Computed values

At the DFT (PBEsol) level, B3P2Sb (Imm2) shows a calculated smallest direct gap of 0.727 eV.